Formula	Space group	Case	Theory	Remark	Result	measured
HfTiO4	I-4m2	(100) surface, 3.9 Å film	PBEsol	-	mean distance to the nearest neighbour 1.891 Å; distance between the film's outermost nuclei 3.200 Å; shortest distance between two atoms 1.777 Å	-
As₃Bi₂Br₃In₂	Cm, monoclinic	two-dimensional structure, 2 layers thick	LDA	-	calculated band gap 0.00 eV	-
Ti4CN	I-4m2	(100) surface, 8.3 Å film	PBEsol	-	density of states within about 0.2 eV of the Fermi level 0.564 states/eV per atom	-
m-HfO₂	-	Sc-for-Hf substitution (Sc_Hf), 1 out of 8	SevenNet-0 (machine-learned potential)	-	substitution energy 2.49 eV	-
NW	-	(112̄0)-cut slab, about 7 Å thick, with tantalum in place of the outermost tungsten	PBE	-	work function 4.42 eV	-
Co₄Fe₈Ni₃Pd	Pmm2, orthorhombic	-	EAM (force field)	-	shear modulus (Hill average) 43.43 GPa; Young's modulus (Hill average) 118.2 GPa; highest zone-centre vibration of the computed cell 289.9 cm⁻¹; Poisson's ratio (Hill average) 0.361; longitudinal speed of sound in a polycrystal 4.822 km/s; transverse speed of sound in a polycrystal 2.249 km/s	-
ε-HfH2	I4/mmm	neutral H interstitial, 48-atom cell	r²SCAN	-	largest shift of a host atom 0.042 Å	-
Mg₃O₄Zn	P4̄3m, cubic	-	PBE	-	volume 12.2 Å³/atom	-
Si₄TiZr (010) surface	Amm2, orthorhombic	film 7.2 angstroms in thickness	MACE-MPA-0 (machine-learned potential)	-	surface energy 1.96 J/m2	-
TaS2	-	sheet	PBE	-	work function 5.07 eV	-
brookite O₂Ti (010) surface	Pbca, orthorhombic	film 4.6 angstroms in thickness	LDA	-	ionization potential 8.39 eV	O2Ti (anatase, I41/amd): ionisation energy = 7.3 eV (valence band maximum relative to vacuum)
Hf₃S₂Se₂Te₂	-	two-dimensional structure	PBEsol	-	lattice constant a 3.705 Å; lattice constant b 19.33 Å; height between the outermost atoms 3.859 Å	-
AsGaIn₂Sb₂	Pm, monoclinic	neutral In on the As site (In_As) (next to 2 Ga and 2 In), 24-atom supercell	rSCAN	doubtful	net spin moment of the cell 0.362 μB; largest spin moment on one atom 0.026 μB	-
A15 GaNb₃	Pm3̄n, cubic	Sb-for-Ga substitution (Sb_Ga), 1 out of 8	PBEsol	-	density of states within about 0.4 eV of the Fermi level 1.200 states/eV per atom	-
Ba₅CaLiN₂Na	Amm2, orthorhombic	-	PBEsol	-	density 3.407 g/cm³; mean distance to the nearest neighbour 2.865 Å; lattice constant a 6.712 Å; lattice constant b 8.240 Å; lattice constant c 13.83 Å; mean distance from Ba to its 2 nearest neighbours 2.712 Å	-
C₂Si₁₁Sn₃	Cm, monoclinic	-	PBEsol	-	mean distance from Sn to its nearest neighbour 2.431 Å	-
CGeSiSn (112̄0) surface	R3m, rhombohedral	film 3.7 angstroms in thickness	optB86b-vdW	-	ionization potential 5.02 eV	-
Mo₂W	-	(010)-cut slab, ~9 Å thick ({110} of the parent cubic lattice), outermost Mo replaced by Re	LDA	-	work function 5.16 eV	-
Cl₂Mg	Pmma, orthorhombic	two-dimensional structure, 2 layers thick	rev-vdW-DF2	-	ionization potential 7.71 eV	-
spinel Co₂S₄Zn	-	neutral S on the Co site (S_Co), 28-atom supercell	PBE	doubtful	net spin moment of the cell 0.226 μB; largest spin moment on one atom 0.098 μB	-
InN₄ScY₂ (112̄0) surface	R3̄m, rhombohedral	film 6.7 angstroms in thickness	LDA	-	electron affinity 2.80 eV	-
CaGeMg (110) surface	F4̄3m, cubic	film 14.4 angstroms in thickness	HSE06@PBE	-	ionization potential 3.90 eV	-
HgSe₂Zn (112̄0) surface	P3m1, trigonal	film 8.3 angstroms in thickness	PBE	-	calculated band gap 1.38 eV	-
Ge₂N₂O	Cmc2₁, orthorhombic	neutral native O interstitial (Oᵢ), 30-atom supercell	PBE	-	largest shift of a host atom 0.543 Å	-
GdPd₃ (111) surface	Pm3̄m, cubic	film 4.7 angstroms in thickness	PBEsol	-	density of states within about 0.2 eV of the Fermi level 0.489 states/eV per atom; largest spin moment on one atom 6.799 μB	-
NbS₄W	P6̄m2, hexagonal	neutral S vacancy (V_S) (next to 3 Nb), 24-atom supercell	optB88-vdW	-	density of states within about 0.4 eV of the Fermi level 0.288 states/eV per atom	-
InN₃Sc₂ (101̄0) surface	P3̄m1, trigonal	film 8.4 angstroms in thickness	PBEsol	-	electron affinity 3.47 eV	-
GeSi2C2Sn	P3m1	neutral C-on-Ge antisite, 24-atom cell	PBEsol	doubtful	density of states within about 0.4 eV of the Fermi level 0.135 states/eV per atom	-
N₂TaW (112̄0) surface	P3m1, trigonal	film 9.0 angstroms in thickness	LDA	-	mean distance to the nearest neighbour 1.990 Å; distance between the film's outermost nuclei 7.968 Å; shortest distance between two atoms 1.895 Å	-
MoS₃SeW	Cm, monoclinic	Sb-for-S substitution (Sb_S) (site 5 of 6), 16.7% Sb doping	PBE+D3(BJ)	-	lattice constant a 26.22 Å; lattice constant b 3.157 Å; lattice constant c 5.554 Å; mean distance from the doped site to its 3 nearest neighbours 2.832 Å; change in volume per atom 4.625 %	-
Co₂FeNi₃ (100) surface	C2/m, monoclinic	film 4.0 angstroms in thickness	PET-OMat-S (machine-learned potential)	-	surface energy 2.00 J/m2	-
BiSbTe3	R3m	sheet, 3 layers	LDA	-	calculated smallest direct gap 0.334 eV	-